Crystal; Space group; System; Theory; Result
Rb4MoSe2S2; Cmm2; -; HSE06@PBE; magnetization M 0.22 μB/atom
CaCdCl4; C2/m; sheet, 1 layer; PBEsol+D3(BJ); ionization potential 8.06 eV